Computed values

| Crystal | Space group | System | Method | Remark | Huang Rhys factor (charge -2, from the geometry of charge -3) | Huang Rhys factor (charge -3, from the geometry of charge -2) |
|---|---|---|---|---|---|---|
| monoclinic hafnium oxide | P2_1/c | V_Hf center, total magnetic moment 0 μB for q = -2 and 1 μB for q = -3, metastable configuration at q = -3 | r²SCAN | one charge is never the lowest (negative U); one vibration describes it poorly; from an extrapolated curve; such values missed their lab check | 30 | 130 |